DFT results

Formula, Case, Theory, Remark, Result
parallel bilayer GaS sliding from the AbbA BccB to the AbbA CaaC configuration, "at -2% biaxial strain, sites lettered from the bottom, anions in capitals", rev-vdW-DF2, not checked against measurements; this method probably binds layers somewhat too strongly, interlayer E_bind 16.07 meV Å⁻²; E_barrier for interlayer sliding 12.03 meV per unit cell; lateral sliding barrier divided by the in-plane cell area 1.116 meV Å⁻²
"stack of α-In2Se3-type In2S3 (fourfold side down), α-In2Se3-type In2S3 (fourfold side up) and α-In2Se3-type In2S3 (fourfold side up) (bottom to top) in AbBcA BaCcB CbAaC stacking", "sites lettered from the bottom, anions in capitals", optB86b-vdW, "not checked against measurements; rough, as the gap is nearly or fully closed; this method probably binds layers somewhat too strongly", areal binding energy per interlayer interface 19.70 meV Å⁻²
1L-HfSe2 on polar 1L-Al2Se3 (α-In2Se3 type), "1×1 on 1×1 cells, the polar layer strained to fit, the polar layer's dipole towards HfSe2, which lies on its fourfold side", r2SCAN+rVV10, "not checked against measurements; rough, as the gap is nearly or fully closed", interlayer E_bind 16.27 meV Å⁻²; interlayer spacing d (between the facing atomic planes) 3.220 Å; electrostatic potential difference (top vacuum minus bottom vacuum) 1.849 V; net electron transfer from the polar layer into HfSe2 2.56 ×10¹² cm⁻²
AbA/CaC/BcB/CbC/BaB stacking of 5-layer WS2, "sites lettered from the bottom, anions in capitals", rev-vdW-DF2, not checked against measurements; this method probably binds layers somewhat too strongly, areal binding energy per interlayer interface 22.62 meV Å⁻²
"WSSe bilayer undergoing AbA BcB → AbA CaC interlayer sliding, layers Se-W-S (lower) and S-W-Se (upper) counted from the bottom", "at +2% biaxial strain, sites lettered from the bottom, anions in capitals", optB86b-vdW, not checked against measurements; sensitive to the choice of valence shells, interlayer E_bind 24.62 meV Å⁻²; E_barrier for interlayer sliding 17.10 meV per unit cell; lateral sliding barrier divided by the in-plane cell area 1.818 meV Å⁻²; maximum shear stress along the interlayer sliding path 484 MPa
6-layer WSe2 in the AbA–BcB–CaC–AbA–CaC–BcB stacking order (bottom to top), "sites lettered from the bottom, anions in capitals", optB86b-vdW, not checked against measurements; sensitive to the choice of valence shells, areal binding energy per interlayer interface 24.85 meV Å⁻²
"HfSSe on HfSe2 with the Se plane at the interface (Se-Hf-S upward), sliding from AbC AbC to AbC BcA stacking", "sites lettered from the bottom, anions in capitals, strained to a common lattice", r2SCAN+rVV10, not checked against measurements, "interlayer binding energy for AbC AbC stacking 17.66 meV Å⁻²; sliding energy barrier from AbC AbC stacking 27.26 meV per unit cell; Eb per area for sliding from AbC AbC stacking order 2.279 meV Å⁻²; sliding barrier out of AbC BcA stacking 4.72 meV per unit cell; peak shear stress τ_max, sliding from the AbC AbC stacking 445 MPa"
"stack of MoS2, MoS2 and WS2 (bottom to top) in AbA BcB AbA stacking", "sites lettered from the bottom, anions in capitals, strained to a common lattice", rev-vdW-DF2, not checked against measurements; this method probably binds layers somewhat too strongly, areal binding energy per interlayer interface 22.63 meV Å⁻²
SnSe2 monolayer on a polar single-layer CuBiP2Se6 substrate, "√3×√3 on 1×1 cells, rotated by 30°, the polar layer strained to fit, the polar layer's dipole towards SnSe2, which lies on its side with the Cu", r2SCAN+rVV10, not checked against measurements, interlayer E_bind 16.51 meV Å⁻²; interlayer spacing d (between the facing atomic planes) 3.170 Å; electrostatic potential difference (top vacuum minus bottom vacuum) 0.141 V; net electron transfer from the polar layer into SnSe2 4.39 ×10¹² cm⁻²
bilayer of WSiGeN4 (N-Si-N-W-N-Ge-N from the bottom) on MoSi2N4 sliding from AbBcBbA BaAcAaB to AbBcBbA CbBaBbC stacking, "sites lettered from the bottom, anions in capitals, strained to a common lattice", optB86b-vdW, not checked against measurements; this method probably binds layers somewhat too strongly, interlayer binding energy (in AbBcBbA BaAcAaB stacking) 29.91 meV/Å²; sliding barrier (out of AbBcBbA BaAcAaB stacking) 43.40 meV per unit cell; sliding barrier per area (out of AbBcBbA BaAcAaB stacking) 5.840 meV/Å²; sliding barrier (out of AbBcBbA CbBaBbC stacking) 0.56 meV per unit cell
bilayer of GaSe-type GaInS2 (S-In-Ga-S from the bottom) on GaSe sliding from AbbA BccB to AbbA CaaC stacking, "sites lettered from the bottom, anions in capitals, strained to a common lattice", optB86b-vdW, not checked against measurements; sensitive to the choice of valence shells, interlayer binding energy (in AbbA CaaC stacking) 19.12 meV/Å²; sliding barrier (out of AbbA CaaC stacking) 15.78 meV per unit cell; sliding barrier per area (out of AbbA CaaC stacking) 1.297 meV/Å²; sliding barrier (out of AbbA BccB stacking) 14.04 meV per unit cell; peak interlayer shear stress (out of AbbA CaaC stacking) 295 MPa
"SnSSe-on-SnSe2 bilayer, with the SnSSe layer ordered Se-Sn-S upward, going from AbC AcB to AbC BaC stacking by sliding", "sites lettered from the bottom, anions in capitals, strained to a common lattice", DFT-LDA, not checked against measurements; the LDA lacks long-range dispersion, areal interlayer binding energy of the AbC AcB stacked bilayer 13.65 meV Å⁻²
3-layer stack of BN in Ab Bc Cb stacking, "sites lettered from the bottom, anions in capitals", rev-vdW-DF2, not checked against measurements; this method probably binds layers somewhat too strongly, areal binding energy per interlayer interface 20.72 meV Å⁻²